{"compound": "Nb_Mo in free-standing monolayer 2H-MoS2", "method": "HSE06", "remark": "such sites, shapes and spins missed their lab check", "d_min(Nb–S) in charge state +1 [Å]": 2.43, "Nb Bader charge, charge state +1 [e]": 1.75, "net spin polarization N_↑ − N_↓ in the 0 charge state [μB]": 1, "d_min(Nb–S) in charge state 0 [Å]": 2.41, "Nb Bader charge, charge state 0 [e]": 1.73, "net spin polarization N_↑ − N_↓ in the -1 charge state [μB]": 0.0}